Calculated properties

Within r²SCAN, harmonic, Y4In2O (space group I4/mmm) (element: O) is found to have a lowest optical phonon frequency ω_opt(Γ) in r2SCAN (< 0 if imaginary) of 56 1/cm, a r2SCAN maximum zone-center phonon frequency without the nonanalytic correction of 410 1/cm, a lowest phonon frequency at cell-doubling wave vectors from r2SCAN (negative values denote imaginary modes) of 20 1/cm, a largest imaginary phonon frequency (r2SCAN, given as negative, 0 if none) of 0 1/cm, a highest frequency in the r²SCAN phonon dispersion of 450 1/cm and a mode-averaged phonon frequency ω_avg from the r2SCAN meta-GGA of 148 1/cm.